Simulation summary

With GFN1-xTB (tight binding), we obtain for ordered Sn$_{0.375}$Si$_{0.125}$Ge$_{0.5}$ (Fmm2) a formation energy referenced to the Pmma phases of SnGe and SiGe of -6.312 meV per atom.

Calculations on ordered Sn$_{0.125}$Si$_{0.375}$Ge$_{0.5}$ (Fmm2) with LDA yield a formation energy referenced to the Pmma phases of SnGe and SiGe of 19.23 meV per atom.